r2SCAN+rVV10 gives SbOCl in C2/m an average electron effective mass of 0.87 m0.
r²SCAN predicts that RhSr₄Sb in C2/c has a spin contribution to the total magnetic moment with SOC of 0.15 μB per formula unit.